compound  symmetry  system  method  remark  result  experimental value
Co$_{3}$PdSi$_{4}$  R3, No. 146  -  SevenNet-l3i5 (machine-learned potential)  -  C44 45.43 GPa; Poisson's ratio from the Hill-averaged bulk and shear moduli 0.391  -
CdHgS$_{2}$  -  (11$\bar{2}$0) slab, thickness ≈ 8 Å, Te substituted for the outermost S  DFT-PBEsol  -  ionization potential 5.43 eV  -
zinc-blende SiGe  -  -  PET-OMAD-S (machine-learned potential)  -  bulk modulus B$_{0}$ 77 GPa  -
Ge$_{2}$SSe  P2$_{1}$/m, No. 11  nanosheet, thickness 1 layer  HSE06@PBE  -  electron affinity χ 3.10 eV  -
Cd$_{2}$PI  R3m, No. 160  -  PET-MAD-S 1.6 (machine-learned potential)  -  ΔH$_{f}$ -0.39 eV atom⁻¹  -
RuIr  P$\bar{6}$m2, No. 187  neutral hydrogen at an interstitial site (H$_{i}$), Ir-rich limit, 36-atom supercell  DFT (LDA)  doubtful: it includes the strain energy of another functional's geometry  ΔE$_{f}$ 0.22 eV  -
Ni$_{2}$ZnGa  P4/mmm, No. 123  -  DFT-PBEsol  -  bulk modulus B$_{0}$ 173 GPa  -
MgGaN  P4/nmm, No. 129  -  DFT-PBEsol  -  density of states within about 0.2 eV of the Fermi energy 0.085 states/eV per atom  -
SnPt$_{2}$Se$_{6}$  C2/m, No. 12  -  PET-OMAD-S (machine-learned potential)  doubtful: it includes the strain energy of another functional's geometry  ΔH$_{f}$ -0.41 eV atom⁻¹  -
CrMo$_{3}$C$_{2}$N$_{2}$  P$\bar{6}$m2, No. 187  neutral nitrogen on the carbon site (N$_{C}$), supercell of 32 atoms  DFT-PBEsol  -  density of states within about 0.4 eV of the Fermi energy 0.410 states/eV per atom  -
antimony(III) telluride  Immm, No. 71  (100)-oriented surface, 8.6 Å thick layer  DFT-PBEsol  -  electron work function 4.40 eV  Sb2Te3 (R-3m): work function = 4.45 eV (bulk material)
GeSi$_{3}$  P2/m, No. 10  aluminum atom occupying a silicon lattice site (Al$_{Si}$) (next to 1 Ge and 3 Si), 1/24 substitution  PET-OMAD-S (machine-learned potential)  -  substitutional energy 0.48 eV  -